Computed values

Formula, Space group, Method, Remark, Calculated band gap [eV]
FrPb2Cl5, "I4/mcm, tetragonal", hybrid DFT (HSE06), -, 4.8
RbHoSnTe3, "P21/m, monoclinic", hybrid DFT (HSE06), 4f levels left out, 1.3
Sc6Ga2Al, "P-62m, hexagonal", DFT (r2SCAN), -, 0.0
Y5IrZn4, "P4/mmm, tetragonal", DFT (r2SCAN), -, 0.0
RaCu3O4, "Cmmm, orthorhombic", hybrid DFT (HSE06), -, 2.8
Li3Tb2DyS6, "C2/m, monoclinic", hybrid DFT (HSE06), 4f levels left out, 2.8
VPd9Bi2, "P4/mmm, tetragonal", DFT (r2SCAN), -, 0.0
C14H26AuF6N10Ni2O4P, P-1, hybrid DFT (HSE06), -, 3.8
PuPtGeH, "P-6m2, hexagonal", hybrid DFT (HSE06), -, 0.0
Sr2La2MgRu3O12, P1, hybrid DFT (HSE06), -, 0.5
K2U7O22, "Pbam, orthorhombic", hybrid DFT (HSE06), -, 3.5
CsScPo2, "P63/mmc, hexagonal", hybrid DFT (HSE06), -, 1.3
Cs3RbNa2Bi2, P3m1, hybrid DFT (HSE06), -, 0.5
Ti2Ta3W, "P-1, triclinic", DFT (r2SCAN), -, 0.0
FeHfTaO6, "P42nm, tetragonal", hybrid DFT (HSE06), -, 3.6
SrAgAl, "Pnma, orthorhombic", DFT (r2SCAN), -, 0.0